formula & symmetry & functional & colour CIELAB (L*) & colour CIELAB (a*) & colour CIELAB (b*) & colour CIELAB (C*) \\
\hline
AgSbSe2 & R-3m & r2SCAN meta-GGA & 82 & 2 & -4 & 5 \\
Al4Rh2Co & P4/mmm & r2SCAN meta-GGA & 77 & 2 & 2 & 3 \\
AuNiTa & Imm2 & r2SCAN meta-GGA & 76 & 0.00 & -4 & 4 \\
Ga2Ag4MgCa & R-3m & r2SCAN meta-GGA & 85 & 1 & 12 & 12 \\